Q: What does r2SCAN+rVV10 give for SF6/r-SnO2(110) (clean) (non-dissociative adsorption, θ = 0.78 nm⁻²)?
A: The closest nonbonded contact between adsorbate F and surface Sn is 2.67 Å and the largest Δd(S-F) on adsorption is 0.039 Å.